Calculated properties

With r2SCAN, we obtain for the sulfur-carbon pair (S_N–C_N) in wurtzite AlN in P6₃mc (ground-state structure at each charge state q) (remark: the pair may not be bound; not checked against measurements) a lowest of the three principal elastic dipole components, charge +2, Fermi level pinned to the VBM (positive = lattice dilation) of 5.7 eV, an intermediate principal value of the elastic dipole tensor (positive = expansive) for charge state +2, Fermi level at the VBM of 18.6 eV and a largest eigenvalue of the defect force-dipole tensor at charge +2, with the Fermi level at the valence band edge (positive when the defect expands the lattice) of 31.2 eV.